Calculated properties

Q: What does DFT-r2SCAN give for RhTiZr (Imma, orthorhombic)?
A: The Bader volume averaged over Zr sites is 16.0 Å3, the Bader volume averaged over Ti sites is 12.9 Å3 and the Bader volume averaged over Rh sites is 23.5 Å3.

Task: estimate the DFT-r2SCAN result for Rh4Mn3V (Pmmm, orthorhombic).
Answer: Bader volume averaged over V sites 9.3 Å3, Bader volume averaged over Mn sites 10.6 Å3 and Bader volume averaged over Rh sites 17.7 Å3

Task: estimate the DFT-r2SCAN result for W2CuErO8 (P-1, triclinic).
Answer: Bader volume averaged over Er sites 12.9 Å3, Bader volume averaged over Cu sites 13.5 Å3, Bader volume averaged over W sites 9.1 Å3 and Bader volume averaged over O sites 13.4 Å3

Q: What does DFT-r2SCAN give for PtCu7 (Fm-3m)?
A: The Bader volume averaged over Pt sites is 17.4 Å3 and the Bader volume averaged over Cu sites is 11.3 Å3.

Task: estimate the DFT-r2SCAN result for YRu2Ge2B (P4/mmm).
Answer: Bader volume averaged over Y sites 15.3 Å3, Bader volume averaged over Ru sites 16.5 Å3, Bader volume averaged over Ge sites 18.0 Å3 and Bader volume averaged over B sites 8.8 Å3

Task: estimate the r²SCAN+U result for Ta2CrO6 (C2/m, monoclinic).
Answer: Bader volume averaged over Cr sites 10.7 Å3, Bader volume averaged over Ta sites 9.6 Å3 and Bader volume averaged over O sites 13.7 Å3

Task: estimate the r²SCAN+rVV10 result for ordered SnSe1.5S0.5 (P-1, triclinic).
Answer: Bader volume averaged over Sn sites 16.0 Å3, Bader volume averaged over Se sites 31.5 Å3 and Bader volume averaged over S sites 29.2 Å3

Q: What does r²SCAN+rVV10 give for Ba5ZnI4 (I4/m)?
A: The Bader volume averaged over Ba sites is 32.6 Å3, the Bader volume averaged over Zn sites is 53.0 Å3 and the Bader volume averaged over I sites is 51.1 Å3.

Task: estimate the r²SCAN+U result for MoP4O12 (P-1).
Answer: Bader volume averaged over Mo sites 10.5 Å3, Bader volume averaged over P sites 2.9 Å3 and Bader volume averaged over O sites 16.1 Å3

Q: What does r²SCAN+U give for IrCuLa2O6 (P21/m, monoclinic)?
A: The Bader volume averaged over La sites is 17.5 Å3, the Bader volume averaged over Cu sites is 8.6 Å3, the Bader volume averaged over Ir sites is 12.4 Å3 and the Bader volume averaged over O sites is 11.5 Å3.

Task: estimate the r²SCAN+rVV10 result for magnesium molybdate (C2/c, monoclinic).
Answer: Bader volume averaged over Mg sites 4.8 Å3, Bader volume averaged over Mo sites 9.1 Å3 and Bader volume averaged over O sites 14.0 Å3

Task: estimate the DFT-r2SCAN result for AuPdHf (C2/m, monoclinic).
Answer: Bader volume averaged over Hf sites 12.8 Å3, Bader volume averaged over Pd sites 18.9 Å3 and Bader volume averaged over Au sites 21.0 Å3

Q: What does DFT-r2SCAN give for ZnIr6Co (C2/m, monoclinic)?
A: The Bader volume averaged over Co sites is 9.3 Å3, the Bader volume averaged over Ir sites is 15.2 Å3 and the Bader volume averaged over Zn sites is 9.3 Å3.

Task: estimate the DFT-r2SCAN result for Al3Ta4Y2C3 (C2/c, monoclinic).
Answer: Bader volume averaged over Y sites 14.8 Å3, Bader volume averaged over Ta sites 15.6 Å3, Bader volume averaged over Al sites 20.5 Å3 and Bader volume averaged over C sites 12.7 Å3

Task: estimate the r²SCAN+rVV10 result for PuTbPBr2 (P3m1, trigonal).
Answer: Bader volume averaged over Tb sites 17.0 Å3, Bader volume averaged over Pu sites 21.6 Å3, Bader volume averaged over P sites 27.7 Å3 and Bader volume averaged over Br sites 35.7 Å3

Task: estimate the r²SCAN+rVV10 result for La2Ru (C2/m).
Answer: Bader volume averaged over La sites 31.7 Å3 and Bader volume averaged over Ru sites 26.8 Å3

Task: estimate the r²SCAN+rVV10 result for C13H8BrClFNO (P-1, triclinic).
Answer: Bader volume averaged over F sites 16.0 Å3

Task: estimate the DFT-r2SCAN result for Ir3CaSi7 (R-3c, rhombohedral).
Answer: Bader volume averaged over Ca sites 11.6 Å3, Bader volume averaged over Ir sites 22.2 Å3 and Bader volume averaged over Si sites 12.6 Å3

Q: What does DFT-r2SCAN give for ZnZrMg2 (Pmma, orthorhombic)?
A: The Bader volume averaged over Mg sites is 11.9 Å3, the Bader volume averaged over Zr sites is 25.5 Å3 and the Bader volume averaged over Zn sites is 30.4 Å3.

Task: estimate the DFT-r2SCAN result for PtPd6Ge (Cmmm, orthorhombic).
Answer: Bader volume averaged over Pd sites 14.9 Å3, Bader volume averaged over Pt sites 17.1 Å3 and Bader volume averaged over Ge sites 13.1 Å3

Q: What does DFT-r2SCAN give for Zr3Y2Si4 (P21/c, monoclinic)?
A: The Bader volume averaged over Y sites is 16.1 Å3, the Bader volume averaged over Zr sites is 16.0 Å3 and the Bader volume averaged over Si sites is 25.4 Å3.

Task: estimate the DFT-r2SCAN result for CoLa2Ge (P21/m, monoclinic).
Answer: Bader volume averaged over La sites 26.4 Å3, Bader volume averaged over Co sites 22.4 Å3 and Bader volume averaged over Ge sites 28.5 Å3

Q: What does r²SCAN+rVV10 give for C18H15NO2 (P-1, triclinic)?
A: The Bader volume averaged over C sites is 10.2 Å3, the Bader volume averaged over H sites is 6.2 Å3, the Bader volume averaged over O sites is 17.0 Å3 and the Bader volume averaged over N sites is 11.2 Å3.

Task: estimate the DFT-r2SCAN result for Au4CuSi (P-1, triclinic).
Answer: Bader volume averaged over Cu sites 11.5 Å3, Bader volume averaged over Au sites 19.4 Å3 and Bader volume averaged over Si sites 11.4 Å3

Q: What does DFT-r2SCAN give for Au3RhNb10Ta2 (Pmmm, orthorhombic)?
A: The Bader volume averaged over Ta sites is 16.5 Å3, the Bader volume averaged over Nb sites is 15.9 Å3, the Bader volume averaged over Rh sites is 20.9 Å3 and the Bader volume averaged over Au sites is 22.7 Å3.

Q: What does DFT-r2SCAN give for CuNiZrHf (Amm2, orthorhombic)?
A: The Bader volume averaged over Hf sites is 15.3 Å3, the Bader volume averaged over Zr sites is 15.0 Å3, the Bader volume averaged over Ni sites is 18.5 Å3 and the Bader volume averaged over Cu sites is 18.1 Å3.

Task: estimate the DFT-r2SCAN result for Pd9Cu2Au (P4/mmm).
Answer: Bader volume averaged over Pd sites 15.1 Å3, Bader volume averaged over Cu sites 11.2 Å3 and Bader volume averaged over Au sites 17.0 Å3

Task: estimate the DFT-r2SCAN result for GaMn4C2 (Cmcm, orthorhombic).
Answer: Bader volume averaged over Mn sites 10.0 Å3, Bader volume averaged over Ga sites 16.1 Å3 and Bader volume averaged over C sites 10.1 Å3

Q: What does DFT-r2SCAN give for GaCo2Ge2 (P-3m1, trigonal)?
A: The Bader volume averaged over Co sites is 11.9 Å3, the Bader volume averaged over Ga sites is 12.8 Å3 and the Bader volume averaged over Ge sites is 15.2 Å3.

Task: estimate the DFT-r2SCAN result for CuBaLiF6 (P312, trigonal).
Answer: Bader volume averaged over Li sites 2.9 Å3, Bader volume averaged over Ba sites 25.7 Å3, Bader volume averaged over Cu sites 7.0 Å3 and Bader volume averaged over F sites 15.4 Å3

Task: estimate the DFT-r2SCAN result for Ba2PdAu4Ge3 (P-4m2).
Answer: Bader volume averaged over Ba sites 25.0 Å3, Bader volume averaged over Pd sites 20.3 Å3, Bader volume averaged over Au sites 24.8 Å3 and Bader volume averaged over Ge sites 19.1 Å3

Task: estimate the DFT-r2SCAN result for Au2Pd2Sc3 (C2/m, monoclinic).
Answer: Bader volume averaged over Sc sites 10.9 Å3, Bader volume averaged over Pd sites 21.7 Å3 and Bader volume averaged over Au sites 25.2 Å3